Simulation summary

LiGaSeS (P2/m), 1 + 1 superlattice | PBEsol | average distance between S and its 6 nearest neighbours: 2.608 Å | average distance between Se and its 6 nearest neighbours: 2.605 Å